First-principles data

Task: estimate the r2SCAN result for Nb5Co (#10).
Answer: density of states within about 0.4 eV of the Fermi energy 0.961 states/eV per atom and largest normal-mode wavenumber at the simulation cell's Brillouin-zone center 252.4 cm^-1

Task: estimate the r2SCAN result for Ti2WAl9 (#69).
Answer: density of states within about 0.4 eV of the Fermi energy 0.275 states/eV per atom

Q: What does HSE12s give for VZr2S6 (P-31m) (remark: doubtful: the run may have ended in a false, metastable or unconverged electronic or spin state)?
A: The density of states within about 0.4 eV of the Fermi energy is 0.332 states/eV per atom, the spin polarization near the Fermi level is 54.81 % and the maximum site-projected spin moment is 1.680 μB.

Q: What does MS-B86bl give for ordered HfMoS0.5Se2.5Te (#6)?
A: The density of states within about 0.4 eV of the Fermi energy is 0.553 states/eV per atom.

Task: estimate the WC result for Ni2SnSb (P-6m2).
Answer: density of states within about 0.4 eV of the Fermi energy 0.479 states/eV per atom

Task: estimate the r2SCAN+rVV10 result for Sn2Te2S (#12).
Answer: density of states within about 0.4 eV of the Fermi energy 0.406 states/eV per atom and largest normal-mode wavenumber at the simulation cell's Brillouin-zone center 193.0 cm^-1

Q: What does BLYP give for ordered WSi0.75Ge1.25 (#44)?
A: The density of states within about 0.4 eV of the Fermi energy is 0.217 states/eV per atom.

Q: What does rSCAN give for CrAl3 (#139)?
A: The density of states within about 0.4 eV of the Fermi energy is 0.296 states/eV per atom and the maximum site-projected spin moment is 2.659 μB.

Task: estimate the r2SCAN result for SrNiC (P42/mmc).
Answer: density of states within about 0.4 eV of the Fermi energy 0.432 states/eV per atom and largest normal-mode wavenumber at the simulation cell's Brillouin-zone center 755.4 cm^-1

Task: estimate the HISS+SOC result for TaNb2Pd6Al3 (#65).
Answer: density of states within about 0.4 eV of the Fermi energy 0.453 states/eV per atom and mixing enthalpy with respect to P4/mmm NbPd2Al and P4/mmm TaPd2Al -2.384 meV per atom

Task: estimate the HSE06 result for Cu4Ni2Sn3Sb3 (R32) (+2% biaxial strain in the (11-20) plane).
Answer: density of states within about 0.4 eV of the Fermi energy 0.335 states/eV per atom and ⟨σ∥⟩ (tension positive) 2.091 GPa

Experiment gives MnPd (CuAuI type, P4/mmm) an ordered moment of 4.4 μB (for Mn, 298 K, neutron diffraction).
Q: What does LDA (VWN) give for L10 MnPd (#123)?
A: The density of states within about 0.4 eV of the Fermi energy is 0.588 states/eV per atom and the maximum site-projected spin moment is 3.802 μB.

Task: estimate the r2SCAN result for Mg5ScPd3Zn3 (#44).
Answer: density of states within about 0.4 eV of the Fermi energy 0.375 states/eV per atom

Task: estimate the HSE06 result for V3PtS3Se5 (#156) (on the lattice of Sn3PtS3Se5).
Answer: density of states within about 0.4 eV of the Fermi energy 0.365 states/eV per atom, spin polarization near the Fermi level 66.63 % and maximum site-projected spin moment 1.789 μB

Task: estimate the LDA result for VPd2Zn (Cmmm).
Answer: density of states within about 0.4 eV of the Fermi energy 0.690 states/eV per atom

Task: estimate the BLYP result for ordered BaRh2GaAs0.5P0.5 (#38).
Answer: density of states within about 0.4 eV of the Fermi energy 0.331 states/eV per atom